At the TM level, Mg3S2Se (Imm2, #44) shows an E − E(Cc ordering) of 0.255 meV atom⁻¹.

At the HSE06+D3(BJ) level, TaPtS4 (P2/m) (at 1 GPa) shows a mean density of states in a window of roughly ±0.2 eV centred on E_F of 0.431 states/eV per atom.